Calculated properties

CrWMoO9 (P2/m, monoclinic) by revTPSS (remark: doubtful: it includes the strain energy of another functional's geometry) -> formation energy from the elements -1.56 eV/atom
CuAl5 (P-3m1), -4.5% uniaxial strain along [0001], other dimensions held by EAM (force field) (remark: without LO-TO splitting) -> highest-frequency Γ mode without LO–TO splitting 322 cm^-1